- wurtzite ZnO, clean (10-10) surface, ordered monolayer of the alcohol C8H18O (R-OH → RO* + H*, R = octyl, H* on a surface anion): r²SCAN+rVV10 on rev-vdW-DF2 geometries (remark: not checked against measurements; a small difference, which magnifies errors; at one density or more, protons moved, so the layer isn't quite the equation's product) incremental reaction energy per added molecule (2.98 → 3.98 nm⁻², negative if exothermic) -2.1 eV, incremental reaction energy per added molecule (3.98 → 4.47 nm⁻², negative if exothermic) -1.9 eV
- adsorbate-free Pt(111) surface, ordered monolayer of the phosphonic acid C11H23O3P (R-PO(OH)2 → RPO3H* + ½ H2, R = undec-10-enyl): BEEF-vdW on rev-vdW-DF2 geometries (remark: not checked against measurements; a small difference, which magnifies errors) incremental reaction energy per added molecule (3.75 → 4.28 nm⁻², negative if exothermic) -0.4 eV